Q: What does B2GP-PLYP-D3(BJ)//ωB97X-D3(BJ) give for the gas-phase electron-impact dissociative ionization Ga(OSiH3) + e⁻ → SiH3O⁺ (rearranged) + Ga + 2e⁻ (remark: not checked against measurements)?
A: The thermochemical threshold energy at 0 K is 11.26 eV.

Q: What does PBE0-D3(BJ)//ωB97X-D3(BJ) give for the gas-phase dissociative electron attachment e⁻ + RhCp(NH3) → RhCp⁻ + NH3 (remark: not checked against measurements)?
A: The thermochemical threshold energy at 0 K is 0.42 eV.